Computed values

Task: estimate the TASK result for hafnium on the silicon site near the interface of o-Hf0.5Zr0.5O2(100) on a-SiO2 (a-SiO2 side, 1.0 Å from interface 2, site with 5 O nearest neighbors) (remark: one site in one model; shallow levels aren't counted).
Answer: q_stable at EF = E_VBM of orthorhombic Hf0.5Zr0.5O2 2 e and q_stable at EF = E_CBM of orthorhombic Hf0.5Zr0.5O2 0.00 e